An ultrathin sheet of Zr₂Te₃Se was studied in PW91 (remark: doubtful: it includes the strain energy of another functional's geometry), where its mixing enthalpy ΔH_mix with respect to ZrSe₂ and ZrTe₂ in the same 2D structure equals 0.969 meV per atom.